{"compound": "NbMoW6", "space_group": "Pmmm", "method": "r2SCAN meta-GGA", "mean atomic volume [Å^3/atom]": 16.1}
{"compound": "Hf3Rh2NiGa3", "space_group": "P-62m", "method": "r²SCAN+rVV10", "mean atomic volume [Å^3/atom]": 16.0}
{"compound": "RaCrS2", "space_group": "P4/nmm", "method": "DFT (PBEsol)", "mean atomic volume [Å^3/atom]": 24.0}
{"compound": "LaZnPS", "space_group": "R-3m", "method": "MACE-MPA-0 (machine-learned potential)", "mean atomic volume [Å^3/atom]": 23.3}
{"compound": "La2Pd5Pt7Sb2", "space_group": "Fmm2", "method": "DFT (PBEsol)", "mean atomic volume [Å^3/atom]": 17.1}
{"compound": "Ga4PAs2Sb", "space_group": "P-4m2", "method": "DFT (PBEsol)", "mean atomic volume [Å^3/atom]": 23.4}
{"compound": "Pd7Cu5", "space_group": "C2/m", "method": "MACE-MPA-0 (machine-learned potential)", "mean atomic volume [Å^3/atom]": 14.2}
{"compound": "Au12InSb3", "space_group": "Fmm2", "method": "DFT (PBEsol)", "mean atomic volume [Å^3/atom]": 18.6}
{"compound": "LaRhSi", "space_group": "P213", "method": "MACE-MPA-0 (machine-learned potential)", "mean atomic volume [Å^3/atom]": 22.3}
{"compound": "CsRbNa2SeS", "space_group": "Imm2", "method": "MACE-MPA-0 (machine-learned potential)", "mean atomic volume [Å^3/atom]": 31.6}
{"compound": "HfMn4As2", "space_group": "P42/mnm", "method": "DFT (PBEsol)", "mean atomic volume [Å^3/atom]": 12.9}
{"compound": "Hf2S", "space_group": "P-3m1", "method": "r²SCAN+D3(BJ)", "mean atomic volume [Å^3/atom]": 19.1}